Computed values

Li$_7$BaCd [Amm2] | DFT (r2SCAN) | magnetic moment: 0.00 Bohr magnetons per atom
BaPbS$_2$ [Pm] | r2SCAN+rVV10 | electron effective mass for density of states calculations: 0.34 mₑ | electron effective mass in the lightest direction: 0.21 mₑ | m*$_e$ along the heaviest axis: 0.83 mₑ | interband spacing to the next-higher band at the electron band edge: 0.70 eV | m*$_{DOS}$,h: 0.42 mₑ | hole effective mass in the lightest direction: 0.35 mₑ
WOSCl [C2] | r2SCAN+rVV10 | magnetic moment: 0.00 Bohr magnetons per atom
MgGaCl$_3$ [R3c] | r2SCAN+rVV10 (remark: without LO-TO splitting) | highest Γ-point phonon frequency: 295 cm-1
ScCuBeP$_2$ [P3m1] | DFT-PBEsol | bulk resistivity at room temperature: 49.8 micro-ohm cm
NaAuTe [Pmma] | hybrid DFT (HSE06) | computed direct gap E$_g$^dir: 0.09 eV
CaMg$_2$Hg [Cmcm] | DFT (r2SCAN) | bandwidth of hyperbolic dispersion: 0.00 eV | C* (CIE L*C*h): 4 | L* colour parameter: 87 | CIELAB red–green component: 0.00 | b*: -4 | minimum ħω_p over polarizations: 4.10 eV
ordered KIn$_{0.5}$Al$_{0.5}$S$_2$ [I$\bar{4}$] | DFT (r2SCAN) | computed E$_{gap}$: 3.23 eV
Na$_2$CrAs [Cmcm] | r2SCAN+rVV10 | m$_h$* along the heaviest direction: 1.57 mₑ | energy separation to the next band at the valence band maximum: 0.39 eV | smallest vertical gap to the next band up among states near the conduction band edge: 0.43 eV | minimum energy spacing between the highest and second-highest valence bands near the band edge: 0.24 eV
Na$_2$Au$_3$Be [R$\bar{3}$m] | DFT (r2SCAN) | ρ: 10.12 g/cm³ | atomisation energy per atom: 2.98 eV per atom | electronic density of states at the Fermi level N(E$_F$): 0.333 per eV per atom
rutile PdO$_2$ | DFT (r2SCAN) | magnetic moment: 0.00 Bohr magnetons per atom
Li2MgAl [F-43m] | r2SCAN, from the optical spectrum | Drude plasma frequency: 6.31 eV
LaPdSi$_3$ [I4mm] | DFT (r2SCAN) | r2SCAN logarithmically averaged phonon energy ħω_log: 19.2 meV | λ$_L$ (clean limit, r2SCAN): 49 nm | intrinsic coherence length ξ$_0$ from r²SCAN: 1831 nm | r2SCAN product λ⟨ω²⟩ of EPC constant and mean square phonon frequency: 253 meV²
CsNbMoO$_6$ [P4$_1$] | r2SCAN, for one domain at 0 K | magnitude of the longitudinal piezoelectric coefficient d$_{33}$ along c: 30.2 pC/N
LiCuSbO$_4$ [P2/m] | DFT (r2SCAN) | heat of formation: -1.47 eV per atom
BaSb2Xe5F22 [Fmmm] | DFT (r2SCAN) | heat of formation: -1.76 eV per atom